Crystal, Space group, System, Theory, Remark, Result
orthorhombic PdZn2, #35, -, r2SCAN, -, crystal density 9.39 g/cc; energy above the convex hull of competing phases 4 meV atom⁻¹; atomization energy per atom 2.79 eV per atom; DOS at the Fermi level 0.17 per eV per atom
cubic VCoGe, #216, -, r2SCAN, -, volume 13.6 Å³ per atom
monoclinic LiTi3O6 (421), #15, -, r2SCAN, -, vacuum work function 3.11 eV
orthorhombic YAlC, #63, "wavelength: 1550, thickness: 10", "r2SCAN, for the best-conducting or the mean polarisation", above a zero of ε1 at 1.10 eV that is too damped to count, energy of the first plasmon for the polarisation of highest conductivity or averaged over polarisations 16.66 eV
rhombohedral InSiS3, #148, -, BSE on r2SCAN, -, S K-edge XLD 0.09 Mb; energy of the first S K-edge peak below the conduction band minimum (BSE) 0.1 eV
hexagonal MgNi3Si2, #191, -, r2SCAN, -, ΔE_f -0.47 eV per atom
cubic CaAg2In, #225, -, r2SCAN, -, ΔE_f -0.32 eV per atom
orthorhombic AgZnInSe3, #20, -, r2SCAN+rVV10, -, volume 25.8 Å³ per atom